{"formula": "CuSiO3", "sg": "Pmma", "xc": "DFT (r2SCAN)", "reduction limit against Li [V]": 2.93, "capacity for Li of the first step of reduction [mAh/g]": 192}
{"formula": "CuBeS2", "sg": "P-4m2", "case": "metal: Li", "xc": "r2SCAN+rVV10", "reduction limit against Li [V]": 2.06, "capacity for Li of the first step of reduction [mAh/g]": 131}
{"formula": "manganese(III) fluoride", "sg": "P6_322, #182", "case": "metal: Li", "xc": "DFT (r2SCAN)", "reduction limit against Li [V]": 3.88, "capacity for Li of the first step of reduction [mAh/g]": 80}
{"formula": "LiRhGeO4", "sg": "Imma, #74", "case": "metal: Li", "xc": "DFT (r2SCAN)", "reduction limit against Li [V]": 2.59, "capacity for Li of the first step of reduction [mAh/g]": 163, "oxidation limit against Li [V]": 3.45, "capacity for Li of the first step of oxidation [mAh/g]": 109}